Computed values

Calculations on N6 Zn1 [#5] with HISS yield a calculated largest energy gap near the Fermi level of 5.960 eV, a calculated occupied-unoccupied gap of 5.960 eV, a shear modulus (VRH average) of 7.87 GPa, a Young's modulus (Voigt–Reuss–Hill average) of 20.22 GPa and a Hill-averaged Poisson ratio of 0.285.
With TM, we obtain for a two-dimensional crystal of Nb1 Se8 Zr3 [#166] (thickness of 2 layers) a work function of 5.17 eV.
With SOGGA, we obtain for a substitutional lithium impurity at the zinc site in Cu1 Y1 Zn1 [#157] (1/9 substitution) a density of states N(E) averaged over approximately EF ± 0.4 eV of 0.719 states/eV per atom.
With HSE06, we obtain for a neutral titanium self-interstitial in ordered Hf₀.₅Ti₀.₅NiGe₂ [#99] (32-site supercell) a density of states N(E) averaged over approximately EF ± 0.4 eV of 0.473 states/eV per atom.
With HSEsol, we obtain for a sheet of SnPt2Se6 [P-31m] (2 layers) an ionization potential (IP) of 6.21 eV.
Calculations on a neutral vacant hydrogen site in H1 I1 O1 Sr1 [#12] (32-site supercell) with PBEsol yield a net spin magnetisation per cell of 1 Bohr magnetons and a largest single-site spin moment (m_max) of 0.580 Bohr magnetons.
Calculations on a substitutional ruthenium impurity at the germanium site in D019 Fe₃Ge (1/6 substitution) with rMS-RPBEl (remark: doubtful: it includes the strain energy of another functional's geometry) yield a ΔE_sub of 2.17 eV.
Calculations on Ge14 Mn1 Ti19 [#149] with HSEsol yield a density of states N(E) averaged over approximately EF ± 0.4 eV of 0.447 states/eV per atom, an electron spin polarization in an energy window around EF of 2.25 % and a largest single-site spin moment (m_max) of 3.899 Bohr magnetons.
Calculations on Ir substituting for Rh in Sc3Rh2In3 [P-62m] (1 in 6) with PBEsol yield a density of states N(E) averaged over approximately EF ± 0.4 eV of 0.608 states/eV per atom.
With SevenNet-0 (machine-learned potential), we obtain for a neutral Mo vacancy (site 1 of 2) in Mo2Ru3Co3 [Amm2] (32-atom cell, from the pure elements) an E_form of 2.53 eV.
With PBEsol, we obtain for Ga5 Nb1 Se9 [#1] (far configuration) a net spin magnetisation per cell of 4 Bohr magnetons, a largest single-site spin moment (m_max) of 1.066 Bohr magnetons and a pair interaction energy (negative = attractive) of -0.023 eV.
Calculations on a substitutional antimony impurity at the tin site (site 1 of 8) in Au1 Cu1 Sn2 [#156] (1/24 substitution) with MACE-MPA-0 (machine-learned potential) yield a ΔE_sub of 0.12 eV.
With optB86b-vdW, we obtain for a sheet of ZrSeTe [P63mc] (1 layer) a work function of 5.00 eV.
Calculations on a (10-10) film of BaCu2Al (about 7 Å thick (on the ordered crystal's own axes), with Au for the outermost Cu) with HSE06 yield a calculated bandgap energy of 0.00 eV.
Calculations on a (1 1 0) slab of Al5 Co2 Ni2 Rh1 [#123] (6.1 Å thin film) with HSE06 yield a density of states N(E) averaged over approximately EF ± 0.2 eV of 0.291 states/eV per atom and a largest single-site spin moment (m_max) of 1.578 Bohr magnetons.
Calculations on F6 Re1 Sr1 [#225] with PBEsol yield a cell volume per atom of 20.5 Å^3/atom.
With PET-OMat-S (machine-learned potential), we obtain for Al5 Co2 Pt1 Ru2 [#12] a cell volume per atom of 14.4 Å^3/atom.
Calculations on I1 Nd1 O1 [#129] with mBEEF yield a density of states N(E) averaged over approximately EF ± 0.4 eV of 0.864 states/eV per atom, an electron spin polarization in an energy window around EF of 99.99 % and a largest single-site spin moment (m_max) of 2.845 Bohr magnetons.
Calculations on Ag2 Al6 Co3 Ni1 [#107] with PBEsol yield a density of states N(E) averaged over approximately EF ± 0.4 eV of 0.463 states/eV per atom, an electron spin polarization in an energy window around EF of 6.17 %, a shear modulus (VRH average) of 63.69 GPa, a Young's modulus (Voigt–Reuss–Hill average) of 167.1 GPa, a max. Γ phonon freq. (computed cell) of 369.3 1/cm and a largest single-site spin moment (m_max) of 0.387 Bohr magnetons.
Calculations on Ga substituting for Sn in Ag3SnSe3 [R-3] (1 in 4) with r2SCAN+SOC (remark: doubtful: the cells may differ in a second way, such as a distortion that only some of them made, so their differences needn't come from the stated change) yield a density of states N(E) averaged over approximately EF ± 0.4 eV of 0.222 states/eV per atom.
With HSE06, we obtain for Ta substituting for Ru in B2 RuAl [Pm-3m] (1 in 16) a density of states N(E) averaged over approximately EF ± 0.4 eV of 0.393 states/eV per atom.
Calculations on lead tetraborate (PbB₄O₇) [#31] with LDA yield a calculated largest energy gap near the Fermi level of 4.007 eV and a calculated occupied-unoccupied gap of 4.007 eV.
Calculations on a neutral vacant copper site in Cu3 La2 Si1 [#194] (36-site supercell) with r2SCAN yield an average outward breathing displacement of the defect's nearest neighbours of -0.008 Å and a largest displacement magnitude among host-lattice atoms of 0.258 Å.
With r2SCAN, we obtain for a neutral vacant antimony site in ordered InAs₀.₇₅Sb₀.₂₅ [#121] (32-site supercell) an average outward breathing displacement of the defect's nearest neighbours of -0.272 Å and a largest displacement magnitude among host-lattice atoms of 0.281 Å.